DFT results

Within transition-state theory on r2SCAN+rVV10 (no better than guessing on published processes), the initial uptake of bis(ethylcyclopentadienyl)ruthenium after the inhibitor 1-octanethiol (100 Pa; a layer with a one-molecule gap in each cell wherever it stays) on bare Cu(111) against SiOCH (modelled by methylated amorphous SiO2 with 2.8 Si-CH3 and 1.4 OH per nm²) (p_precursor = 10 Pa) (remark: this method missed its lab check on sticking probabilities; first steps on ideal surfaces, not a film's selectivity; one patch of a glass that a learned potential made; the limits are for a further step that takes 1 s or no time; the slab may have a lower form; this approach missed its lab check on selectivity; uptake on Cu(111) is rough; uptake on SiOCH may be too high) is found to have a lower limit of log10 of the uptake rate on Cu(111) over that on SiOCH (150 °C) of -22.7, a lower limit of log10 of the uptake rate on Cu(111) over that on SiOCH (250 °C) of -15.8, a upper limit of log10 of the uptake rate on Cu(111) over that on SiOCH (150 °C) of -7.3 and a upper limit of log10 of the uptake rate on Cu(111) over that on SiOCH (250 °C) of -6.6.